{"formula": "Au5Ag2Cu", "sg": "I4/mmm", "case": "(100) surface, 10.0 Å film", "xc": "HSE06", "theoretical band gap [eV]": 0.00}
{"formula": "CoPO4", "sg": "No. 62", "case": "Mg substituting for Co, substitution level 1/8", "xc": "BEEF-vdW", "remark": "not the ground state; doubtful: the moment doesn't fit the electron count, so bands are partly filled on this k-mesh", "net spin moment of the cell [μB]": 23.4, "largest spin moment on one atom [μB]": 2.881}
{"formula": "Sc-Mn-Cu compound Sc5MnCu4", "sg": "No. 123", "case": "(110) surface, 6.7 Å thin film", "xc": "SevenNet-0 (machine-learned potential)", "surface energy [J/m2]": 1.11}
{"formula": "Hf3ZrMn2GaSb2", "sg": "No. 38", "xc": "r²SCAN", "remark": "not the ground state", "Poisson's ratio (Hill average)": 0.332, "longitudinal speed of sound in a polycrystal [km/s]": 3.882, "transverse speed of sound in a polycrystal [km/s]": 1.945, "elastic Debye temperature [K]": 235.6}